DFT results

rhombohedral TiSe2 in R-3m, rhombohedral, at p = 2 GPa by r2SCAN+D3(BJ) -> DOS near EF (about ±0.2 eV) 0.233 states/eV per atom, mean carrier speed at the Fermi energy 3.684 10⁵ m/s